tetragonal CuNi (P4/mmm), (110) surface plane, film thickness 3.5 Å by DFT (PBEsol) -> DOS within ~0.2 eV of E_F 1.264 states/eV per atom, spin polarization P close to the Fermi level -72.10 %, maximum local spin moment 0.791 μ_B
monoclinic Al₅InGa₂P₂As₆ (Pm) by DFT (PBEsol) -> avg. distance from In to its 4 NNs 2.583 Å, avg. distance from Al to its 4 NNs 2.435 Å
CdHgZnSe3 (P3m1), (11-20) surface, 4.2 Å film by DFT (PBEsol) -> surface energy per unit area 0.23 J/m^2
orthorhombic In₃GaP₄ (Amm2) by DFT (r2SCAN) -> polycrystalline shear modulus in the Voigt-Reuss-Hill approximation 38.13 GPa, polycrystalline Young's modulus (Hill) 97.15 GPa, Poisson's ratio (Hill) 0.274, empirically estimated Vickers hardness 5.757 GPa, longitudinal wave velocity of the polycrystalline aggregate 5.167 km/s, v_t (polycrystal) 2.883 km/s
θ-Al2O3 (C2/m), neutral H interstitial, 60-atom cell by AM05 -> theoretical HOMO-LUMO energy gap ΔE_HL 0.000 eV
Cu3Sn (Pmmn), (100) surface, 6.5 Å film by DFT (PBE) -> surface energy per unit area 0.88 J/m^2
MoSSe, Bi-on-Mo substitution (next to 4 S and 2 Se) in a sheet, 12.5% Bi-doped by DFT (PBEsol) -> work function Φ 5.31 eV
orthorhombic Li₂Mg (Cmcm), Pb-on-Mg substitution, 1 out of 12 by DFT (PBE) -> DOS within ~0.4 eV of E_F 0.450 states/eV per atom